{"formula": "Mn on the Co site at the CSL interface between Si-terminated CoSi2(111) and Si-terminated 3C-SiC(111)", "case": "Γ = 1/1.10 atoms/nm², 9:13 interface supercell, twisted by 13.9°, SiC lattice strained 1.5% and 1.5%", "xc": "r2SCAN meta-GGA", "remark": "not checked against measurements; an idealized interface, with no sites tried inside the SiC", "free-surface segregation energy from a substitutional site in bulk CoSi2 (negative if bound) (solute on the CoSi2 fracture surface) [eV]": -0.64}